DFT results

TaNb3AsP3 (space group Cm) (+3% biaxial strain in the (001) plane) was studied in GGA-PBEsol (remark: doubtful), where its average DOS within approximately ±0.2 eV of the Fermi level equals 0.157 states/eV per atom.
B1 lanthanum monosulphide was studied in rSCAN, where its average DOS within approximately ±0.2 eV of the Fermi level equals 0.547 states/eV per atom and its ⟨vF⟩ equals 7.332 10⁵ m/s.
Within GGA-PBE, CoPdSi2 (space group P21) (+1% biaxial strain in the (100) plane) is found to have an average DOS within approximately ±0.2 eV of the Fermi level of 0.426 states/eV per atom, a strain-induced change in total energy of 1.639 meV per atom and a mean in-plane stress (negative in compression) of 1.955 GPa.
A 2D form of ordered W0.5Mo0.5Te2 was studied in GGA-PBEsol, where its average DOS within approximately ±0.2 eV of the Fermi level equals 0.188 states/eV per atom.